DFT results

Ir(211) with adsorbed COOH; rev-vdW-DF2 (remark: this method missed its lab check); formation energy relative to H₂O(g), CH₄(g) and H₂(g): 0.61 eV
bare TiN(100), MoO2Cl2 adsorbed on a full inhibitor layer of pyridine (bound by pyridine → C5H4N* + ½ H2; 4.5 per nm²), 1.78 nm² cell; transition-state theory on optB88-vdW//r2SCAN+rVV10 (remark: not checked against measurements; the adsorbed precursor is ionized, so this holds only at about one per cell; with estimated vibrations); activation energy for molecular desorption from the Arrhenius equation at 400 °C: 1.00 eV; log10 of the first-order rate constant for molecular desorption in s⁻¹ at 250 °C: 6.7; log10 of the first-order rate constant for molecular desorption in s⁻¹ at 400 °C: 8.9; log10 of the first-order rate constant for molecular desorption in s⁻¹ at 550 °C: 10.3